Simulation summary

According to r2SCAN, hexagonal Ni<sub>2</sub>ZrGa (P6<sub>3</sub>/mmc) has a reflectance at 450 nm of 51 %, a reflectance at 550 nm of 46 %, a reflectance at 633 nm of 40 % and a reflectance at 650 nm of 41 %.

At the r2SCAN level, orthorhombic Ti<sub>3</sub>MoIr<sub>2</sub> (Cmmm) shows a reflectance at 450 nm of 57 %, a reflectance at 550 nm of 64 %, a reflectance at 633 nm of 63 % and a reflectance at 650 nm of 63 %.

At the r2SCAN level, tetragonal PaCuP<sub>2</sub> (I4/mmm) shows a reflectance at 450 nm of 54 %, a reflectance at 550 nm of 54 %, a reflectance at 633 nm of 50 % and a reflectance at 650 nm of 49 %.

According to r2SCAN, tetragonal Ca<sub>2</sub>IrN<sub>2</sub> (I4/mmm) has a reflectance at 450 nm of 45 %, a reflectance at 550 nm of 42 %, a reflectance at 633 nm of 38 % and a reflectance at 650 nm of 37 %.

At the r2SCAN+rVV10 level, trigonal V<sub>2</sub>CSe<sub>2</sub> (P-3m1) shows a reflectance at 450 nm of 47 %, a reflectance at 550 nm of 47 %, a reflectance at 633 nm of 45 % and a reflectance at 650 nm of 45 %.

At the r2SCAN level, tetragonal Nb<sub>8</sub>Mo (I4/mmm) shows a reflectance at 450 nm of 59 %, a reflectance at 550 nm of 56 %, a reflectance at 633 nm of 57 % and a reflectance at 650 nm of 58 %.

According to r2SCAN, orthorhombic MgCu<sub>6</sub>Ga<sub>6</sub> (Immm) has a reflectance at 450 nm of 71 %, a reflectance at 550 nm of 71 %, a reflectance at 633 nm of 69 % and a reflectance at 650 nm of 69 %.

According to r2SCAN, monoclinic La<sub>3</sub>Zn<sub>4</sub>Ge<sub>4</sub> (C2/m) has a reflectance at 450 nm of 52 %, a reflectance at 550 nm of 50 %, a reflectance at 633 nm of 50 % and a reflectance at 650 nm of 50 %.

At the r2SCAN level, tetragonal YPdPt<sub>2</sub> (P4/mmm) shows a reflectance at 450 nm of 56 %, a reflectance at 550 nm of 56 %, a reflectance at 633 nm of 52 % and a reflectance at 650 nm of 50 %.

At the r2SCAN level, YScRh2Ga4 (Amm2) shows a reflectance at 450 nm of 47 %, a reflectance at 550 nm of 48 %, a reflectance at 633 nm of 56 % and a reflectance at 650 nm of 56 %.

According to r2SCAN, hexagonal VCrB<sub>4</sub> (P6/mmm) has a reflectance at 450 nm of 50 %, a reflectance at 550 nm of 52 %, a reflectance at 633 nm of 59 % and a reflectance at 650 nm of 59 %.

At the r2SCAN level, monoclinic ordered SrGe<sub>0.5</sub>Si<sub>0.5</sub> (P2<sub>1</sub>/m) shows a reflectance at 450 nm of 40 %, a reflectance at 550 nm of 42 %, a reflectance at 633 nm of 35 % and a reflectance at 650 nm of 34 %.

According to r2SCAN, monoclinic Sr<sub>2</sub>GaSn<sub>2</sub> (C2/m) has a reflectance at 450 nm of 56 %, a reflectance at 550 nm of 51 %, a reflectance at 633 nm of 48 % and a reflectance at 650 nm of 48 %.

According to r2SCAN, orthorhombic Nb<sub>3</sub>PN (Cmcm) has a reflectance at 450 nm of 55 %, a reflectance at 550 nm of 53 %, a reflectance at 633 nm of 58 % and a reflectance at 650 nm of 59 %.

According to r2SCAN, Sc3Pd4Ga2 (C2/m) has a reflectance at 450 nm of 41 %, a reflectance at 550 nm of 41 %, a reflectance at 633 nm of 52 % and a reflectance at 650 nm of 55 %.

At the r2SCAN level, orthorhombic MgZrGe (Pnma) shows a reflectance at 450 nm of 48 %, a reflectance at 550 nm of 47 %, a reflectance at 633 nm of 48 % and a reflectance at 650 nm of 49 %.

According to r2SCAN+rVV10, cubic PdZr<sub>6</sub>Cl<sub>15</sub> (Im-3m) has a reflectance at 450 nm of 24 %, a reflectance at 550 nm of 16 %, a reflectance at 633 nm of 14 % and a reflectance at 650 nm of 16 %.

At the r2SCAN level, tetragonal MnRhGa<sub>2</sub> (P4/mmm) shows a reflectance at 450 nm of 57 %, a reflectance at 550 nm of 55 %, a reflectance at 633 nm of 55 % and a reflectance at 650 nm of 56 %.

At the r2SCAN level, La2Pd4ZnSb3 (P-4m2) shows a reflectance at 450 nm of 40 %, a reflectance at 550 nm of 44 %, a reflectance at 633 nm of 47 % and a reflectance at 650 nm of 47 %.

According to r2SCAN, hexagonal PrNiP (P6<sub>3</sub>/mmc) has a reflectance at 450 nm of 30 %, a reflectance at 550 nm of 35 %, a reflectance at 633 nm of 39 % and a reflectance at 650 nm of 41 %.

At the r2SCAN level, Ca2Pt4InGa3 (P-4m2) shows a reflectance at 450 nm of 52 %, a reflectance at 550 nm of 70 %, a reflectance at 633 nm of 69 % and a reflectance at 650 nm of 69 %.

At the r2SCAN level, tetragonal ScPd<sub>4</sub>Ag<sub>3</sub> (I4/mmm) shows a reflectance at 450 nm of 57 %, a reflectance at 550 nm of 58 %, a reflectance at 633 nm of 59 % and a reflectance at 650 nm of 60 %.

At the r2SCAN level, tetragonal Ca<sub>2</sub>MgPt<sub>7</sub>P<sub>3</sub> (I-4m2) shows a reflectance at 450 nm of 50 %, a reflectance at 550 nm of 54 %, a reflectance at 633 nm of 61 % and a reflectance at 650 nm of 62 %.

According to r2SCAN, tetragonal Cu<sub>2</sub>ZnAlSe<sub>4</sub> (I-42m) has a reflectance at 450 nm of 18 %, a reflectance at 550 nm of 13 %, a reflectance at 633 nm of 12 % and a reflectance at 650 nm of 12 %.

According to r2SCAN, tetragonal BaPtZnGe<sub>2</sub> (I-4m2) has a reflectance at 450 nm of 51 %, a reflectance at 550 nm of 54 %, a reflectance at 633 nm of 52 % and a reflectance at 650 nm of 51 %.

According to r2SCAN, HfCuAu4 (C2/m) has a reflectance at 450 nm of 47 %, a reflectance at 550 nm of 41 %, a reflectance at 633 nm of 42 % and a reflectance at 650 nm of 43 %.

At the r2SCAN+rVV10 level, orthorhombic BaPdBi<sub>2</sub> (Cmmm) shows a reflectance at 450 nm of 42 %, a reflectance at 550 nm of 46 %, a reflectance at 633 nm of 52 % and a reflectance at 650 nm of 52 %.

At the r2SCAN level, D023 zirconium trialuminide shows a reflectance at 450 nm of 54 %, a reflectance at 550 nm of 59 %, a reflectance at 633 nm of 59 % and a reflectance at 650 nm of 59 %.

According to r2SCAN, monoclinic La<sub>2</sub>PdZn (P2<sub>1</sub>/m) has a reflectance at 450 nm of 41 %, a reflectance at 550 nm of 54 %, a reflectance at 633 nm of 59 % and a reflectance at 650 nm of 61 %.

At the r2SCAN level, MgVRuRh (F-43m) shows a reflectance at 450 nm of 65 %, a reflectance at 550 nm of 63 %, a reflectance at 633 nm of 66 % and a reflectance at 650 nm of 66 %.

At the r2SCAN level, CeMg2Si2 (P4/mmm) shows a reflectance at 450 nm of 51 %, a reflectance at 550 nm of 51 %, a reflectance at 633 nm of 48 % and a reflectance at 650 nm of 49 %.

At the r2SCAN level, hexagonal LaMnGe<sub>3</sub> (P6<sub>3</sub>/mmc) shows a reflectance at 450 nm of 55 %, a reflectance at 550 nm of 53 %, a reflectance at 633 nm of 55 % and a reflectance at 650 nm of 55 %.